Calculated properties

compound, symmetry, case, theory, remark, result, experimental value
TaSnSe4, P2/m, -, MACE-MPA-0 (machine-learned potential), doubtful: it includes the strain energy of another functional's geometry, formation energy -0.54 eV per atom, -
IrWO5, Amm2, "(110) surface, 4.1 Å film", DFT-r2SCAN, -, N(E) within ~0.2 eV of E_F 0.342 states/eV per atom, -
GaInAsSb, R3m, -, DFT-PBEsol, -, N(E) within ~0.2 eV of E_F 0.098 states/eV per atom, -
ordered Sn₀.₂₅Si₀.₇₅, #12, "(100) slab, slab thickness 13.2 Å, H-passivated", DFT-PBEsol, -, CBM depth below vacuum 3.85 eV, -
MoN, #194, "neutral vacant Mo site (Va_Mo) (site 2 of 2), 32-atom supercell, N-rich conditions", DFT (LDA), doubtful: it includes the strain energy of another functional's geometry, formation enthalpy -1.42 eV, -
MoCr₂B₁₂, #71, -, DFT-PBE, doubtful: it includes the strain energy of another functional's geometry, CrB₄–MoB₄ mixing energy (Immm endmembers as reference) 18.82 meV per atom, -
Al₂WHf₃C₂, #156, "Si substitutional on C (Si_C) (next to 3 Hf and 3 W), 1 of 8 replaced", DFT-PBE, -, N(E) within ~0.4 eV of E_F 0.332 states/eV per atom, -
ThB12, Fm-3m, "(001) surface, 3.8 Å film", r²SCAN+SOC, doubtful, N(E) within ~0.2 eV of E_F 0.136 states/eV per atom, -
cristobalite SiO₂, #92, "(001) slab, 8.6 Å thick", DFT-PBEsol, -, CBM depth below vacuum 4.28 eV, SiO2 (amorphous): electron affinity = 0.9 eV (298 K)
SnSiGe2O8, Imm2, -, DFT-PBEsol, -, harmonic mean of the directional hole effective masses 1.312 mₑ; G_VRH 122.9 GPa; Hill-averaged Young's modulus 312.8 GPa; maximum zone-centre vibrational frequency of the computational cell 849.1 cm-1; SiGeO₄–SnGeO₄ mixing energy (I41md endmembers as reference) 37.85 meV per atom; Poisson's ratio (Hill) 0.273, -
SnGeBi4Te8, C2/m, -, rev-vdW-DF2, -, formation energy -0.22 eV per atom, -
AlGa₂As₃, #44, "(010) slab, 6.0 Å thick", DFT-PBE, -, computed smallest direct gap 0.757 eV, -
ordered Sn₀.₅Ge₀.₂₅Si₀.₂₅, #25, -, DFT-PBEsol, -, bulk modulus B 57 GPa, -
2H-SiC, -, "neutral vacant C site (Va_C), 48 atoms/cell", DFT-PBEsol, -, computed highest occupied to lowest unoccupied eigenvalue gap 0.000 eV, -
2H-WTe₂, #194, "isolated sheet, 1L nanosheet", vdW-DF-cx, -, ionization potential 4.86 eV, -
ordered In₀.₈Al₀.₂Sb₀.₂As₀.₈, #1, -, DFT-PBE, -, In₄AlSb₅–In₄AlAs₅ mixing energy (I4̄ endmembers as reference) 8.981 meV per atom, -